First-principles data

formula	symmetry	system	functional	result
tetragonal LaTaF<sub>8</sub>	P422	-	DD-r2SCANH with spin-orbit coupling	calculated bandgap 9.10 eV
beta-PtO2	Pnnm	temperature: 300	r²SCAN	largest principal value of the r2SCAN BTE lattice thermal conductivity tensor at 300 K 192.20 W m⁻¹ K⁻¹; κ<sub>L</sub> (avg., isotopically pure, 300 K, r2SCAN-BTE) 129.21 W m⁻¹ K⁻¹; relative weight of four-phonon processes in the scattering of heat-conducting phonons at 300 K (r2SCAN Boltzmann transport) 3 %; MFP below which phonons contribute 50% of κ<sub>lat</sub> at 300 K (r²SCAN, BTE) 154.0 nm
orthorhombic NdTiTaO<sub>6</sub>	Pna2<sub>1</sub>	-	r²SCAN	optical dielectric constant 5.17; minimum optical phonon frequency at q = 0 56 cm^-1; ω<sub>max</sub>(Γ) with LO–TO splitting 856 cm^-1; mean infrared-active phonon frequency 140 cm^-1
tetragonal Y<sub>2</sub>IrH<sub>2</sub>	I4/mmm	-	GGA-PBEsol	net magnetization 0.00 μB per atom
orthorhombic LuAgCdSe<sub>3</sub>	Imm2	-	r2SCAN+rVV10	V/N 22.9 Å3/atom
cubic perovskite MgCoH<sub>3</sub>	-	-	GGA-PBEsol	ΔH<sub>f</sub> -0.28 eV/atom
tetragonal AlTaO<sub>4</sub>	I4<sub>1</sub>md	-	HSE06	calculated smallest valence-to-conduction band separation at the same k-point 4.31 eV
monoclinic TlHg<sub>5</sub>Cl<sub>11</sub>	C2/m	-	r2SCAN+rVV10	mass per unit volume 5.85 g cm⁻³; energy above the convex hull of competing phases -2 meV atom⁻¹; E<sub>coh</sub> per atom 2.10 eV/atom